DFT results

HSE06 predicts that substitutional zinc (Zn_Al) near the interface in an amorphous Al2O3-on-InGa3Zn2O8 stack, both layers amorphous (interface 2, depth 1.3 Å into a-Al2O3, 4 oxygen neighbors) (remark: one site in one model; the glass itself may hold the carrier; involves a charge at which the stack's own anions bond to each other; a charge may be bound only by the small cell; this method missed its lab check; includes rebonding) has a ΔQ between the relaxed geometries of charge states +1 and 0 of 10.2 amu^½ Å. HSE06 ΔSCF on r2SCAN+rVV10 geometries predicts that a surface N atom (bonded to 3 Si; 2.0 Å below the adsorbate-free surface's top heavy atom) beside reacted aniline (split into C6H6N (on Si) and H (on N)) on clean β-Si3N4(10-10) surface (θ = 0.76 nm⁻²) (remark: its lab check passed, but had no case like this; other products may be lower) has a N 1s binding energy (referenced to the vacuum level of the adsorbate-free surface, calibrated to one measured line) of 402.91 eV and a N 1s BE shift from the substrate signal of -0.68 eV. r²SCAN predicts that an ordered alloy with N on 1 of 16 Si sites in Si (Fd-3m) (neutral Si15N cell of symmetry R3m, in shear on (111) along [11-2], other stresses relaxed) (remark: the cell distorts with no load, and only one orientation of that was followed) has an energy increase ΔE relative to the unsheared crystal at 15.8% shear strain of 58.4 meV/atom and an energy increase ΔE relative to the unsheared crystal at 16.2% shear strain of 61.4 meV/atom. one-shot HSE06 on r2SCAN+rVV10 orbitals and geometries gives a free-standing (112) slab of tetragonal (P42/nmc) Hf0.5Zr0.5O2 with 8 cation layers (indexed with a = 3.6 Å, b = 3.6 Å, c = 5.2 Å, alternating Hf/Zr layers, coverage of 1 HCl per 37 Å² surface cell on each side) (remark: not checked against measurements; it may have no barrier to the lower form; rough, as the bare film leaves this phase; only metastable) an energy of adsorption on the initially bare film, per HCl (negative when energetically favoured) of -2.092 eV. optB88-vdW//rev-vdW-DF2 predicts that the cleavage of CH3C(CH3)N* into CH3C(CH2)N* and H* on the Al/Cu-terminated (101) surface of θ-phase CuAl2 (remark: the same calculation in rev-vdW-DF2 missed its lab check) has an activation energy from the adsorbed reactant of 0.93 eV. DD-r2SCAN predicts that an Al–Al defect pair (Al_Hf–Al_Hf) in monoclinic HfO2 (total spin moment of 0 μB in the 0 charge state and 1 μB in the -1 charge state, with a metastable structure in the -1 charge state) (remark: a lower electronic state was found; one charge is never the lowest (negative U); from an extrapolated curve; such barriers missed their lab check, and real ones can be far lower) has a height of the crossing point above the initial-state minimum in the configuration coordinate diagram, electron capture at q = 0 of 0.02 eV and a ΔEb for e⁻ capture (Marcus), initial charge state 0 of 0.00 eV. r2SCAN ΔSCF on r2SCAN+rVV10 geometries gives a C atom (bonded to H, 2 C and Zr; one of 5 alike) of intact adsorbed ZrCp(NMe2)3 on GaAs(110) (clean surface) (θ = 0.74 nm⁻²) (remark: its lab check passed, but had no case like this) a C 1s binding energy (referenced to the vacuum level of the adsorbate-free surface, calibrated to one measured line) of 289.70 eV. LAK with a full core hole on r2SCAN geometries gives an O atom (neighbours Zn at 1.99 Å (which has 4 O), In at 2.11 Å (6 O), In at 2.12 Å (5 O); 3.23 Å from the defect) at an O vacancy (charge 0; the missing O was bonded to 3 In and 1 Zn; nearest metals In at 2.0 Å, In at 2.2 Å, In at 2.5 Å, Zn at 3.3 Å and In at 3.5 Å) in amorphous In-Zn oxide (In:Zn = 5:1) (1 eV broadening, energy scale calibrated to ZnO's measured peak) (remark: not checked against measurements; a learned potential made the glass; it may ionize in a larger cell) a X-ray absorption cross-section σ at O K-edge peak 1 of 4 of 1.16 Mb, a peak absorption cross section at the oxygen K edge (2nd peak out of 4) of 0.65 Mb, a peak absorption cross section σ_peak at the oxygen K edge (3rd peak out of 4) of 0.57 Mb and a cross section at the 4th of 4 maxima in the O K-edge XANES of 0.46 Mb.